Calculated properties

A15 Ti₃Ir, uniaxial [110] strain of +1.5% | MACE-MPA-0 (machine-learned potential) | strain energy: 1.018 meV per atom | applied uniaxial stress (σ > 0 for tension): 1.415 GPa
SrAg₂SnS₃Se (space group P1, no. 1), uniaxially strained by +1.5% along [010], zero transverse strain | PET-OMat-S (machine-learned potential) (remark: doubtful: a control may not isolate what it is meant to, or may not be quite as described) | strain energy: 0.720 meV per atom | applied uniaxial stress (σ > 0 for tension): 0.567 GPa
NiAgCuAl (space group Pmmm, no. 47), +2% (001) biaxial strain | DFT (PBEsol) (remark: doubtful) | strain energy: 6.232 meV per atom
Fe₁₄CoNi (space group I4/mmm, no. 139), (001) biaxial strain, ε∥ = +2%, ε⊥ = 0 | MEAM (force field) | strain energy: 10.71 meV per atom | average in-plane stress (tensile positive): 6.992 GPa
ordered LaIr₂Ge₀.₅Si₁.₅ (space group P4̄m2, no. 115), (001) biaxial strain, ε∥ = -3.6%, ε⊥ = 0 | DFT (PBEsol) | strain energy: 63.39 meV per atom | average in-plane stress (tensile positive): -17.20 GPa
Ta₂V₃W (space group R3̄m, no. 166), +2% (112̄0) biaxial strain | DFT (PBEsol) | strain energy: 12.03 meV per atom | average in-plane stress (tensile positive): 6.354 GPa
Sn4GeS4Se6 (space group P3m1), +3.6% uniaxial strain along [0001], other dimensions held | MACE-MPA-0+D3(BJ) (machine-learned potential) | strain energy: 3.061 meV per atom | applied uniaxial stress (σ > 0 for tension): 1.131 GPa
RbFeGaF₆ (space group P312, no. 149), under +2.4% shear between [0001] and [11̄00] | DFT (PBEsol) (remark: doubtful: the cells may differ in a second way, such as a distortion that only some of them made, so their differences needn't come from the stated change) | strain energy: 0.330 meV per atom
C₂Cl₄N₃P (space group Cmcm, no. 63), -1.5% (010) biaxial strain | r2SCAN+D3(BJ) | strain energy: 0.589 meV per atom | average in-plane stress (tensile positive): -0.355 GPa
ordered Rb₀.₅Na₂.₅As (space group Immm, no. 71), (010) biaxial strain, ε∥ = +1%, ε⊥ = 0 | DFT (r2SCAN) | strain energy: 0.658 meV per atom | average in-plane stress (tensile positive): 0.381 GPa
cubic TiS₂ (space group Fd3̄m, no. 227), -1% (110) biaxial strain | r2SCAN-L | strain energy: 1.740 meV per atom | average in-plane stress (tensile positive): -1.186 GPa
27H-SiC, +0.5% (0001) biaxial strain | DFT (r2SCAN) | strain energy: 0.993 meV per atom | average in-plane stress (tensile positive): 3.054 GPa
Zn4TeSSe2 (space group Cm), -2.4% uniaxial strain along [010] | PET-OMat-S (machine-learned potential) | strain energy: 3.349 meV per atom | applied uniaxial stress (σ > 0 for tension): -1.846 GPa
Sn5S2Se2Te (space group R3m), +1.6% biaxial strain in the (10-10) plane | GAM | strain energy: 1.242 meV per atom | average in-plane stress (tensile positive): 0.398 GPa
ordered Hf₀.₅Zr₀.₅Ta₂MoC₃ (space group Pm, no. 6), -1.5% (010) biaxial strain | hybrid DFT (HSE06) | strain energy: 10.82 meV per atom | average in-plane stress (tensile positive): -9.405 GPa
WPtNi₂Al₄ (space group R3m, no. 160), uniaxial [112̄0] strain of +2.25% | PET-OMAD-S (machine-learned potential) | strain energy: 2.112 meV per atom | applied uniaxial stress (σ > 0 for tension): 2.471 GPa
Ni₂PtAl₃ (space group P3m1, no. 156), +1% (101̄0) biaxial strain | EAM (force field) | strain energy: 1.441 meV per atom | average in-plane stress (tensile positive): 1.602 GPa
SrIr₃Ga₂ (space group P6/mmm, no. 191), under +3.38% shear between [11̄00] and [112̄0] | DFT (PBEsol) | strain energy: 5.171 meV per atom | τ: 2.772 GPa
MgVF6 (space group C2/m), -1% biaxial strain in the (100) plane | MACE-MPA-0+D3(BJ) (machine-learned potential) | strain energy: 0.820 meV per atom | average in-plane stress (tensile positive): -0.909 GPa
CuAu-ordered In₀.₅Ga₀.₅P, -1.2% (001) biaxial strain | GFN1-xTB (tight binding) | strain energy: 2.134 meV per atom | average in-plane stress (tensile positive): -1.196 GPa
HfZrMo4O16 (space group Pm), +1.6% biaxial strain in the (001) plane | DFT (PBEsol) | strain energy: 2.600 meV per atom | average in-plane stress (tensile positive): 1.690 GPa
Li₂AgAsSeS₃ (space group Cm, no. 8), -1.2% (100) biaxial strain | MACE-MPA-0 (machine-learned potential) | strain energy: 1.137 meV per atom | average in-plane stress (tensile positive): -0.682 GPa
Pb3Sn3S4Se2 (space group P3m1), -3% uniaxial strain along [11-20], other dimensions held | r2SCAN+SOC | strain energy: 6.635 meV per atom | applied uniaxial stress (σ > 0 for tension): -2.726 GPa
Nb2Co7 (space group C2/m), +0.8% biaxial strain in the (100) plane | MACE-MPA-0 (machine-learned potential) | strain energy: 1.295 meV per atom | average in-plane stress (tensile positive): 2.045 GPa